Simulation summary

- Cl loss from SiClI2* to give SiI2* and Cl* on Si-terminated C49-TiSi2(021) (a axis shortest, b axis longest): optB88-vdW//rev-vdW-DF2 (remark: not checked against measurements; the surface itself rearranges; an adsorbate has partly split) ΔEr (each adsorbed species calculated separately) -0.45 eV